crystal & space group & theory & remark & mixing energy relative to Cd₂Nb₂O₇ and Cd₂Ta₂O₇ in the C2/m structure [meV per atom] \\
\hline
NbTaCd₂O₇ & Cm & optB88-vdW & doubtful: it includes the strain energy of another functional's geometry & -0.758 \\